DFT results

PBE0@PBE run on Sn₂SSe, 2D sheet, on the lattice of Ge2SSe finished: calculated bandgap = 2.2 eV
r2SCANh run on monoclinic Mg₂CdZnS₄ in Cm finished: calculated bandgap = 3.4 eV